Calculations on cubic Br15 Mn1 Pa6 in Im-3m, No. 229 with HSE06 yield a largest sphere-integrated Pa moment magnitude of 1.02 Bohr magnetons and a largest sphere-integrated Mn moment magnitude of 0.91 Bohr magnetons. With HSE06, we obtain for Mn2PaTaO8 in Imm2 a largest sphere-integrated Mn moment magnitude of 3.19 Bohr magnetons. Calculations on cubic C3H3LiMnO6 in P213, No. 198 with HSE06 yield a largest sphere-integrated Mn moment magnitude of 4.29 Bohr magnetons. With HSE06, we obtain for monoclinic Ir1 Li1 O6 Y2 in P21/c, No. 14 a largest sphere-integrated Ir moment magnitude of 0.89 Bohr magnetons and a largest sphere-integrated O moment magnitude of 0.18 Bohr magnetons. Calculations on beta-nickel(II) sulfide with HSE06 yield a largest sphere-integrated Ni moment magnitude of 1.09 Bohr magnetons. When NiS (nickel arsenide structure, P63/mmc) is measured, the ordered moment is 1.7 μB (for Ni, low-temperature antiferromagnetic phase). With HSE06, we obtain for monoclinic Cr1 F9 Mn2 Tl3 in C2/m, No. 12 a largest sphere-integrated Mn moment magnitude of 4.23 Bohr magnetons and a largest sphere-integrated Cr moment magnitude of 3.16 Bohr magnetons. Calculations on tetragonal Cr1 Cu2 O8 Sr2 Y1 in P4/mmm, No. 123 with HSE06 yield a largest sphere-integrated Cr moment magnitude of 0.96 Bohr magnetons, a largest sphere-integrated Cu moment magnitude of 0.68 Bohr magnetons and a largest sphere-integrated O moment magnitude of 0.11 Bohr magnetons. With HSE06, we obtain for triclinic Cl8 Fe2 K1 Pb1 in P1, No. 1 a largest sphere-integrated Fe moment magnitude of 3.94 Bohr magnetons and a largest sphere-integrated Cl moment magnitude of 0.14 Bohr magnetons.